DFT-PBE run on orthorhombic caesium oxide (Pnnm) finished: net magnetic moment = 0.00 μB per atom
r²SCAN+U run on trigonal nickel oxide hydroxide (P-3m1) finished: net magnetic moment = 0.25 μB per atom
DFT (r2SCAN) run on tetragonal MgCdTe₂ (I-42d) finished: net magnetic moment = 0.00 μB per atom
r²SCAN+rVV10 run on orthorhombic stannous bromide (Pnnm) finished: net magnetic moment = 0.00 μB per atom
r²SCAN+rVV10 run on orthorhombic ScZrCl₆ (Pmma) (remark: the magnetic order is undecided) finished: net magnetic moment = 0.01 μB per atom
DFT (r2SCAN) run on cubic Rb₃NaO (Pm-3m) finished: net magnetic moment = 0.00 μB per atom
r²SCAN+U run on hexagonal TlMnWCl₆ (P-6) finished: net magnetic moment = 0.00 μB per atom
DFT-PBE run on monoclinic TlTaCl₆ (C2/c) finished: net magnetic moment = 0.00 μB per atom
r²SCAN+U run on NaFe11O16 (P2/m) (remark: the magnetic order is undecided) finished: net magnetic moment = 0.46 μB per atom
r²SCAN0 run on fluorite-type barium chloride finished: net magnetic moment = 0.00 μB per atom
DFT (r2SCAN) run on trigonal YNpIr₃In (P-3m1) finished: net magnetic moment = 0.00 μB per atom
DFT-PBE run on TaSCl3 (Immm) finished: net magnetic moment = 0.00 μB per atom